First-principles data

HSE06+D3(BJ) predicts that a neutral S-on-Se antisite defect (site 5 of 5) in trigonal Hf$_{2}$TaSSe$_{5}$ (space group P3m1) (36-atom supercell, elemental reference states) (remark: doubtful: it includes the strain energy of another functional's geometry) has a formation energy E$_{f}$ of -0.5 eV.
rev-vdW-DF2 predicts that monoclinic LiYI$_{2}$Br$_{2}$ (space group P2/m) has a volume per atom of 33 A^3/atom.
HISS predicts that Zr8Au (space group I4/mmm) has a density of states N(E) averaged over approximately E$_{F}$ ± 0.2 eV of 0.873 states/eV per atom.
rev-vdW-DF2 predicts that a neutral vacancy on the Ti sublattice (site 3 of 6) in monoclinic Ti$_{6}$PtNiSi$_{8}$ (space group Pm) (periodic cell with 32 atoms) has a density of states N(E) averaged over approximately E$_{F}$ ± 0.4 eV of 0.609 states/eV per atom.
r2SCAN+D3(BJ) gives Ag substituting for Zn in ZnC2O4 (space group P21/c) (1 in 4) a lattice constant a of 5.427 Å, a lattice parameter b of 5.094 Å, a unit-cell edge length c of 6.221 Å, a mean distance between the dopant and its 6 nearest neighbours of 2.272 Å and a volume change per atom of 4.246 %.
HSE06 hybrid DFT gives a (001) slab of monoclinic Ti$_{4}$W (space group P2$_{1}$/m) (6.9-Å-thick slab) (remark: doubtful: it includes the strain energy of another functional's geometry) a specific surface energy of 2.1 J m⁻².
DFT (PBEsol) gives substitutional Hg on the Cd site in tetragonal NaCdSb (space group P4/nmm) (1/8 substitution) a substitution energy of 0.3 eV.
r2SCAN meta-GGA predicts that a (100) slab of tetragonal Rh$_{2}$PdSi$_{2}$ (space group P4/mbm) (13.8-Å-thick slab) has a density of states N(E) averaged over approximately E$_{F}$ ± 0.2 eV of 0.467 states/eV per atom.
TASK predicts that substitutional Hf on the La site in rhombohedral MgLa$_{2}$SnO$_{6}$ (space group R-3) (1/6 substitution) has a total magnetization of the cell of 1 μB and a maximum spin magnetic moment on a single atom of 0.360 μB.
PET-OMAD-S (machine-learned potential) gives tetragonal Sc$_{2}$MoGa$_{5}$ (space group I4mm) a volume per atom of 16 A^3/atom.
r2SCAN meta-GGA predicts that a neutral vacancy on the Zn sublattice in tetragonal CaPt$_{2}$ZnSi (space group P4/nmm) (periodic cell with 30 atoms) has an average displacement of first-nearest-neighbor atoms away from the defect site of 0.007 Å and a largest displacement of a host atom of 0.061 Å.
r2SCAN meta-GGA gives substitutional Rh on the Ge site in cubic Mn$_{2}$CoGe (space group F-43m) (1/8 substitution) a density of states N(E) averaged over approximately E$_{F}$ ± 0.4 eV of 0.470 states/eV per atom, a DOS spin polarization near E$_{F}$ of -3.47 %, a total magnetization of the cell of 67.14 μB and a maximum spin magnetic moment on a single atom of 3.674 μB.